Calculated properties

[DFT (r2SCAN)] Cu9Ti2O6(B2O5)2(BO3)2 in P-1: hole effective mass mh* at 15° from [010] = 48 m_e
[r2SCAN+rVV10] C14H13N3O6 in P2_1: b-axis hole effective mass = 4.6 m_e, a-axis hole effective mass = 21 m_e
[r2SCAN+rVV10] C12H8FeMoN2O4 in P2_1/m: b-axis hole effective mass = 1.9 m_e, hole mass 13° off [101] = 7.8 m_e, hole mass 3° off [10−1] = 35 m_e
[DFT (r2SCAN)] Li2ZnGeS4 in Pna21: a-axis hole effective mass = 0.78 m_e, b-axis hole effective mass = 2.1 m_e, effective hole mass along the crystallographic c axis = 2.6 m_e
[r2SCAN+rVV10] CaCl5NaRb2 in Cmcm: effective hole mass along the crystallographic c axis = 0.98 m_e, a-axis hole effective mass = 2.0 m_e, b-axis hole effective mass = 21 m_e
[r2SCAN+rVV10] Ba4AsPI2 in P2/m: b-axis hole effective mass = 2.4 m_e, hole mass 12° off the bc-plane normal = 5.4 m_e, mh at 12° to [001] = 9.5 m_e
[DFT (r2SCAN)] AgCuIn2S4 in I-42m: effective mass of holes in the a–b plane = 0.81 m_e, effective hole mass along the crystallographic c axis = 1.1 m_e
[DFT (r2SCAN)] AsO6SbZn in P-31c: effective mass of holes in the a–b plane = 14 m_e, effective hole mass along the crystallographic c axis = 2.0 m_e
[r2SCAN+rVV10] ErRb3Se6Y2 in C2/m: a-axis hole effective mass = 0.53 m_e, b-axis hole effective mass = 0.53 m_e, effective mass of holes along c* = 3.5 m_e
[DFT (r2SCAN)] InLiO6Si2 in C2/c: b-axis hole effective mass = 3.5 m_e, hole mass 17° off [10−1] = 4.9 m_e, hole mass 17° off [101] = 9.6 m_e
[r2SCAN+rVV10] Cl7HS in P-1: effective mass of holes at 2° to the a-axis = 1.9 m_e, hole mass 18° off [01−1] = 18 m_e, hole mass 21° off [011] = 29 m_e
[DFT (r2SCAN)] BaIr2P2 in P3_221: effective mass of holes in the a–b plane = 0.69 m_e, effective hole mass along the crystallographic c axis = 0.25 m_e
[r2SCAN+rVV10] C15H19NO2 in P-1: hole mass 11° off the (010) normal = 5.8 m_e, hole mass 6° off [101] = 16 m_e
[r2SCAN+rVV10] CsMgPS4 in P2_1/m: b-axis hole effective mass = 0.60 m_e, a-axis hole effective mass = 11 m_e
[DFT (r2SCAN)] Cs2Ge3O9Sn in P6_3/m: effective mass of holes in the a–b plane = 6.7 m_e, effective hole mass along the crystallographic c axis = 2.2 m_e
[DFT (r2SCAN)] Ba2MoO5 in P1: a-axis hole effective mass = 2.6 m_e